Calculated properties

F1 O35 Pb12 Ru1 Ti11 (Fmm2) was studied in r2SCAN meta-GGA (remark: the magnetic order is undecided), where its magnetic moment equals 0.0 Bohr magnetons per atom.